Relaxed structures from a DFT study of these cases:
- the reaction Pd* + THF(g) → Pd(THF)* at a top Pd atom (originally bonded to 4 Cl) on α-PdCl2(110)
- the reaction Pd(THF)* + 2 Cl* → Pd vacancy + PdCl2(THF)(g) at a top Pd atom (originally bonded to 4 Cl) on α-PdCl2(110)
- the reaction Pd* + 2 Cl* → Pd vacancy + PdCl2(g) at a top Pd atom (originally bonded to 4 Cl) on α-PdCl2(110)
- the reaction Pd* + 2 Cl* + THF(g) → Pd vacancy + PdCl2(THF)(g) at a top Pd atom (originally bonded to 4 Cl) on α-PdCl2(110)
- the vacancy left by removing a top Pd atom (originally bonded to 4 Cl) and 2 Cl on α-PdCl2(110)
- the etch reaction PdCl2(s) + THF(g) → PdCl2(THF)(g) of bulk PdCl2 (Pnnm)
- a top Pd atom (originally bonded to 4 Cl) carrying 1 THF on α-PdCl2(110)

They can include metastable forms and reference structures, such as a clean host or a free molecule. Learned potentials proposed many of the starting structures, and made any amorphous part.

A slab (C4Cl48H8OPd24), relaxed in r2SCAN+rVV10 with the first 20 atoms held:
85
Lattice="13.2985 0 0 6.4494 11.6299 0 0 0 30" pbc="T T F"
Cl 9.604 1.729 6
Cl 7.892 4.637 6
Cl 6.179 7.544 6
Cl 17.766 10.452 6
Cl 6.134 1.641 6.928
Cl 4.422 4.548 6.93
Cl 16.008 7.456 6.928
Cl 14.296 10.364 6.93
Pd 11.44 0.853 7.105
Pd 3.921 2.296 7.088
Pd 9.727 3.76 7.105
Pd 15.507 5.203 7.088
Pd 8.015 6.668 7.105
Pd 13.795 8.111 7.088
Pd 6.303 9.575 7.104
Pd 12.083 11.018 7.088
Cl 3.413 0.039 7.16
Cl 1.701 2.946 7.162
Cl 13.287 5.854 7.16
Cl 11.575 8.761 7.162
Cl 11.587 2.901 8.169
Cl 9.891 5.813 8.154
Cl 8.165 8.714 8.17
Cl 6.452 11.618 8.168
Cl 8.541 1.105 9.544
Cl 6.876 4.044 9.492
Cl 5.125 6.932 9.544
Cl 16.707 9.833 9.541
Cl 3.393 3.941 10.286
Cl 5.102 1.039 10.449
Cl 13.262 9.761 10.445
Pd 2.881 1.692 10.525
Cl 14.987 6.854 10.526
Pd 10.394 0.241 10.63
Cl 13.956 2.34 10.591
Pd 8.707 3.158 10.601
Pd 14.484 4.594 10.555
Pd 6.995 6.073 10.604
Pd 12.769 7.506 10.618
Pd 5.259 8.971 10.632
Pd 11.046 10.416 10.588
Cl 10.551 8.16 10.726
Cl 12.284 5.255 10.807
Cl 8.83 11.069 10.751
Cl 10.535 2.276 11.722
Cl 8.876 5.213 11.651
Cl 7.106 8.103 11.72
Cl 18.693 11.012 11.729
Cl 5.843 3.403 12.887
Cl 7.437 0.445 13.011
Cl 4.028 6.256 12.976
Cl 15.596 9.166 13.003
Cl 2.426 3.195 13.532
Cl 3.954 0.414 13.942
Pd 7.622 2.502 14.043
Pd 5.907 5.408 14.027
Pd 17.435 8.283 14.086
Cl 12.119 9.195 14.079
Pd 15.724 11.196 14.098
Pd 1.757 1.126 14.166
Cl 11.331 4.649 14.195
Cl 9.421 7.533 14.194
Pd 9.888 9.811 14.153
Pd 11.662 6.942 14.258
Cl 7.699 10.486 14.52
Cl 13.862 6.44 14.737
Cl 12.983 1.907 14.876
Pd 13.382 4.183 15.106
Cl 7.749 4.541 15.136
Cl 17.52 10.289 15.242
Cl 9.363 1.571 15.256
H 2.958 5.154 15.263
Cl 5.919 7.374 15.255
H 4.352 3.32 15.891
C 2.906 4.852 16.306
H 2.054 2.001 16.466
O 14.983 4.052 16.486
C 4.034 3.94 16.734
H 16.096 5.728 16.949
H 4.894 4.501 17.101
C 2.008 2.818 17.193
C 3.367 3.078 17.807
H 14.497 2.636 17.898
H 3.902 2.149 18
H 3.273 3.631 18.745

A slab (C4Cl48H8OPd24), relaxed in r2SCAN+rVV10 with the first 20 atoms held:
85
Lattice="13.2985 0 0 6.4494 11.6299 0 0 0 30" pbc="T T F"
Cl 9.604 1.729 6
Cl 7.892 4.637 6
Cl 6.179 7.544 6
Cl 17.766 10.452 6
Cl 6.134 1.641 6.928
Cl 4.422 4.548 6.93
Cl 16.008 7.456 6.928
Cl 14.296 10.364 6.93
Pd 11.44 0.853 7.105
Pd 3.921 2.296 7.088
Pd 9.727 3.76 7.105
Pd 15.507 5.203 7.088
Pd 8.015 6.668 7.105
Pd 13.795 8.111 7.088
Pd 6.303 9.575 7.104
Pd 12.083 11.018 7.088
Cl 3.413 0.039 7.16
Cl 1.701 2.946 7.162
Cl 13.287 5.854 7.16
Cl 11.575 8.761 7.162
Cl 0.018 0 8.152
Cl 11.591 2.896 8.167
Cl 9.876 5.809 8.165
Cl 8.161 8.712 8.176
Cl 8.543 1.108 9.549
Cl 6.845 4.022 9.538
Cl 16.759 9.857 9.491
Cl 5.118 6.915 9.569
Cl 14.976 6.862 10.274
Cl 5.107 1.041 10.454
Cl 3.4 3.958 10.537
Pd 14.478 4.615 10.546
Pd 12.761 7.505 10.515
Cl 13.27 9.764 10.453
Pd 10.423 0.258 10.601
Pd 2.896 1.703 10.622
Pd 8.691 3.151 10.628
Cl 12.25 5.245 10.563
Pd 6.979 6.052 10.641
Pd 5.285 8.974 10.614
Pd 11.054 10.415 10.592
Cl 8.841 11.075 10.73
Cl 13.99 2.37 10.797
Cl 10.549 8.16 10.751
Cl 18.755 11.041 11.647
Cl 10.538 2.286 11.72
Cl 8.844 5.189 11.719
Cl 7.102 8.081 11.745
Cl 15.704 9.267 12.894
Cl 7.434 0.467 13.025
Cl 5.734 3.383 13.002
Cl 3.977 6.275 13.043
Cl 13.844 6.355 13.491
Cl 12.179 9.074 13.932
Pd 15.777 11.262 14.048
Cl 4.063 0.34 14.092
Pd 7.571 2.507 14.097
Pd 5.838 5.408 14.109
Pd 17.469 8.343 14.06
Pd 1.865 1.023 14.25
Cl 12.99 1.82 14.156
Pd 11.727 6.805 14.166
Pd 9.98 9.715 14.163
Cl 7.76 10.403 14.209
Cl 9.507 7.478 14.545
Cl 2.462 3.207 14.72
Cl 11.364 4.61 14.814
Pd 13.542 3.855 15.043
Cl 17.631 10.392 15.131
Cl 7.67 4.528 15.222
Cl 9.362 1.607 15.259
Cl 5.883 7.395 15.301
H 15.785 5.98 15.409
H 14.737 8.092 15.629
C 15.331 6.155 16.381
O 14.149 5.314 16.464
C 14.832 7.582 16.588
H 12.666 7.81 16.586
H 16.011 5.829 17.174
C 13.442 7.424 17.248
H 15.526 8.148 17.21
H 12.269 5.552 17.256
C 13.274 5.923 17.442
H 13.368 7.953 18.199
H 13.613 5.592 18.429

A slab (C4Cl48H8OPd24), relaxed in r2SCAN+rVV10 with the first 20 atoms held:
85
Lattice="13.2985 0 0 6.4494 11.6299 0 0 0 30" pbc="T T F"
Cl 9.604 1.729 6
Cl 7.892 4.637 6
Cl 6.179 7.544 6
Cl 17.766 10.452 6
Cl 6.134 1.641 6.928
Cl 4.422 4.548 6.93
Cl 16.008 7.456 6.928
Cl 14.296 10.364 6.93
Pd 11.44 0.853 7.105
Pd 3.921 2.296 7.088
Pd 9.727 3.76 7.105
Pd 15.507 5.203 7.088
Pd 8.015 6.668 7.105
Pd 13.795 8.111 7.088
Pd 6.303 9.575 7.104
Pd 12.083 11.018 7.088
Cl 3.413 0.039 7.16
Cl 1.701 2.946 7.162
Cl 13.287 5.854 7.16
Cl 11.575 8.761 7.162
Cl 11.587 2.902 8.167
Cl 9.889 5.812 8.157
Cl 8.161 8.712 8.176
Cl 6.452 11.616 8.169
Cl 6.88 4.044 9.506
Cl 8.556 1.109 9.55
Cl 5.123 6.93 9.564
Cl 16.715 9.836 9.554
Cl 3.389 3.934 10.24
Cl 13.264 9.754 10.427
Cl 5.106 1.036 10.487
Pd 2.883 1.686 10.519
Cl 13.953 2.332 10.524
Pd 14.484 4.586 10.548
Pd 10.405 0.244 10.642
Pd 8.713 3.16 10.613
Pd 6.995 6.071 10.623
Cl 14.989 6.846 10.563
Pd 12.772 7.5 10.629
Pd 11.05 10.412 10.601
Cl 10.552 8.155 10.713
Pd 5.261 8.969 10.65
Cl 8.838 11.068 10.802
Cl 12.289 5.251 10.852
Cl 10.547 2.283 11.73
Cl 8.875 5.212 11.671
Cl 7.101 8.098 11.746
Cl 18.701 11.01 11.747
Cl 5.829 3.397 12.913
Cl 7.457 0.446 13.004
Cl 4.012 6.242 13.019
Cl 15.599 9.158 13.019
Cl 2.375 3.166 13.415
Cl 3.991 0.441 14.046
Pd 7.623 2.499 14.048
Cl 12.147 9.2 14.034
Pd 5.896 5.396 14.059
Pd 17.432 8.276 14.113
Pd 15.732 11.192 14.105
Pd 1.786 1.136 14.239
Cl 9.446 7.558 14.177
Pd 9.925 9.835 14.21
Cl 11.304 4.67 14.271
Pd 11.677 6.957 14.286
Cl 7.764 10.509 14.71
Cl 13.867 6.431 14.843
Cl 12.991 1.893 14.88
Pd 13.388 4.163 15.077
Cl 9.374 1.575 15.249
Cl 7.743 4.531 15.159
Cl 5.909 7.362 15.289
Cl 17.52 10.283 15.266
H 16.219 5.34 15.502
H 3.76 3.804 15.79
C 3.044 4.517 16.202
O 15.06 3.796 16.302
C 3.368 4.932 17.622
C 14.69 3.648 17.704
H 14.233 2.664 17.803
H 4.445 4.993 17.78
H 16.228 5.906 17.851
H 13.963 4.425 17.959
H 3.284 2.913 18.414
C 2.697 3.834 18.448
H 2.538 4.11 19.49

A molecule (C4Cl2H8OPd), relaxed in r2SCAN+rVV10:
16
C4Cl2H8OPd
Pd 0.389 -2.55 -0.658
Cl -1.677 -2.019 -1.259
Cl 0.35 -4.626 -1.371
O 0.692 -0.638 0.105
C 0.768 0.444 -0.879
C 0.354 1.679 -0.11
C -0.738 1.122 0.804
C -0.162 -0.215 1.225
H 0.069 0.212 -1.684
H 1.79 0.451 -1.254
H 1.189 2.07 0.475
H -0.004 2.466 -0.772
H -0.949 1.763 1.66
H -1.659 0.969 0.241
H 0.494 -0.137 2.095
H -0.908 -0.991 1.381

A molecule (C4Cl2H8OPd, net moment 2 μB), relaxed in r2SCAN+rVV10:
16
C4Cl2H8OPd
Pd -1.36 1.392 -1.593
Cl 0.52 2.441 -2.249
Cl -2.941 -0.114 -2.145
O -0.829 0.688 0.452
C 0.544 0.964 0.842
C 1.369 -0.168 0.235
C 0.339 -1.303 0.009
C -0.945 -0.752 0.611
H 0.564 0.948 1.936
H 0.795 1.956 0.478
H 1.809 0.15 -0.709
H 2.175 -0.466 0.905
H 0.199 -1.49 -1.056
H 0.632 -2.24 0.481
H -1.009 -0.943 1.687
H -1.861 -1.063 0.118
